Computed values

According to rev-vdW-DF2//r2SCAN+rVV10, the reaction HfCp2Me2 → C12H15Hf* + H* (by C-H scission; HfCp2Me2 = bis(cyclopentadienyl)dimethylhafnium) at a full inhibitor layer of butanethiol (bound by BuSH → C4H9S* + ½ H2; 5.7 per nm²) on bare Ru(0001) (1.57 nm² cell) (remark: not checked against measurements; from a constrained structure, not a true saddle; the inhibitors move aside, over an unknown barrier) has an ETS relative to the separated reactants of 5.32 eV, an activation energy from the adsorbed state of 5.80 eV and an inhibitor-induced shift in transition-state energy (inhibited minus uninhibited surface, each at its best site) of 6.35 eV. According to optB88-vdW//r2SCAN+rVV10, the reaction Mo(CO)6 → Mo(CO)5* + CO* at a full inhibitor layer of bis(dimethylamino)dimethylsilane (bound by SiMe2(NMe2)2 → SiC4H12N* + C2H6N*; 1.1 per nm²), less one molecule per cell, on bare TiN(100) (1.78 nm² cell) (remark: not checked against measurements; from a constrained structure, not a true saddle; its electronic state is in doubt) has an ETS relative to the separated reactants of -1.34 eV, an activation energy from the adsorbed state of 0.21 eV and an inhibitor-induced shift in transition-state energy (inhibited minus uninhibited surface, each at its best site) of -0.52 eV. At the ωB97M-V//r2SCAN+rVV10 level, the reaction O-[C6H15Si]* + Hf(NMe2)4 → O-Hf(NMe2)3* + [C6H15Si]NMe2 (Hf(NMe2)4 = tetrakis(dimethylamido)hafnium) at a full inhibitor layer of butyl(dimethylamino)dimethylsilane (bound by SiMe2(nBu)(NMe2) + H* → SiC6H15* + C2H7N; 2.5 per nm²), less one molecule per cell, on amorphous HfO2 with 6.7 OH per nm² (1.19 nm² cell) (remark: not checked against measurements; from a constrained structure, not a true saddle; one patch of a glass that a learned potential made) shows an ETS relative to the separated reactants of 1.00 eV and an activation energy from the adsorbed state of 1.84 eV. According to ωB97M-V//r2SCAN+rVV10, the reaction [C6H5N]H* + Hf(NMe2)4 → [C6H5N]Hf(NMe2)3* + HNMe2 (Hf(NMe2)4 = tetrakis(dimethylamido)hafnium) at a full inhibitor layer of aniline (bound by aniline + OH* → C6H6N* + H2O; 3.3 per nm²), less one molecule per cell, on hydroxylated hexagonal La₂O₃(0001) (10.0 OH/nm²) (1.20 nm² supercell) (remark: not checked against measurements; the slab has a lower form; the surface has many forms, and lower ones may exist) has an ETS relative to the separated reactants of 0.34 eV, an activation energy from the adsorbed state of 1.39 eV, an energy change of reaction from isolated reactants to adsorbed products of -0.15 eV and a reaction energy including product desorption, relative to the separated reactants of -0.17 eV.